Task: estimate the GGA-PBEsol result for Nb ad-cluster of 5 atoms on W(110) (non-reacted adsorption configuration) (remark: the same calculation in r2SCAN+rVV10 missed its lab check).
Answer: energy of the heaped or upright form less the flat-lying form 1.33 eV

Q: What does r²SCAN give for an H atom (neighbours Ga at 1.66 Å (which has 5 O), In at 2.29 Å (6 O); nearest O at 2.43 and 2.48 Å) at interstitial H (charge -1; as H on metal; nearest metals Ga at 1.7 Å, In at 2.3 Å, Ga at 2.5 Å, In at 2.8 Å and In at 3.1 Å) in amorphous In-Ga-O with In:Ga = 1:5 (remark: such values missed their lab check, which had only other elements; a learned potential made the glass; usually not the lowest form at this charge)?
A: The quadrupole coupling C_Q of ²H is 0.051 MHz and the field-gradient asymmetry η is 0.39.

Task: estimate the transition-state theory on optB88-vdW//r²SCAN+rVV10 result for the reaction N-H* + MoO2Br2 → N-MoO2Br* + HBr at a full inhibitor layer of acetylacetone (enol) (bound by Hacac + NH2* → C5H7O2* + NH3; 3.4 per nm²) on a-Si3N4 slab terminated by NH2 (4.3 nm⁻²) and NH (4.3 nm⁻²) (A = 1.16 nm², P = 10 Pa) (remark: not checked against measurements; a higher saddle may lie on the way; an unconfirmed saddle; its edge-sharing tetrahedra may be unusually reactive; one patch of a glass that a learned potential made; the slab has a lower form; with estimated vibrations).
Answer: Arrhenius activation energy of the reaction from the adsorbed state (400 °C) 2.42 eV, log10 of the rate constant of the reaction from the adsorbed state in s⁻¹ (400 °C) -4.9 and log10 of the reaction probability per collision (400 °C) -15.0

Task: estimate the r²SCAN+rVV10//rev-vdW-DF2 result for the reaction MoCp2* + O* → Mo(cyclo[CCHCHCHCH])(Cp)* + OH* on Mo(110) (remark: the same calculation in rev-vdW-DF2 missed its lab check).
Answer: activation barrier from the separately adsorbed reactants 1.54 eV

Task: estimate the rev-vdW-DF2 result for the CH2CH2CH2CH2CH2 ring adsorbed on the Si-terminated (011) face of RhSi in the MnP structure (cell setting b < a < c).
Answer: longest C-C bond length within the adsorbate 1.55 Å

Task: estimate the r²SCAN+rVV10 result for the surface obtained by adsorbing 7.5 HBr per nm² on bare a-HfO2 (cell area 1.20 nm²) (remark: a rebuilt layer, which a real surface needn't reach; from a provisional projection; one patch of a glass that a learned potential made).
Answer: mean ICOHP of the intact back bonds to O before the modification (surface Hf bonded to 1 Br of the added atoms) -5.28 eV and mean ICOHP of the intact back bonds to O after the modification (surface Hf bonded to 1 Br of the added atoms) -4.65 eV

Q: What does transition-state theory on r²SCAN+rVV10 give for the reaction Hf(NMe2)4 → C8H23HfN4* + H* (by C-H scission; Hf(NMe2)4 = tetrakis(dimethylamido)hafnium) at a full inhibitor layer of 1,2,4-triazole (bound by triazole → C2H3N3*; 3.8 per nm²), less one molecule per cell, on Ru (0001), bare (A = 1.57 nm², P = 10 Pa) (remark: not checked against measurements; an unconfirmed saddle; with estimated vibrations)?
A: The log10 of the prefactor of the reaction from the adsorbed state in s⁻¹ (250 °C) is 8.6 and the log10 of the rate constant of the reaction from the adsorbed state in s⁻¹ (250 °C) is 6.4.

Task: estimate the r²SCAN-D4//PBE0-D3(BJ) result for the gas-phase reaction LaCp2(NEtMe) → LaCp2 + NEtMe (remark: not checked against measurements).
Answer: bond dissociation enthalpy at 298 K 312.5 kJ/mol